* cubic Mg₈Pb₃Si (space group Pm-3m): DFT-LDA energy of mixing from Mg2Pb and Mg2Si in the Fm-3m structure 14.26 meV/atom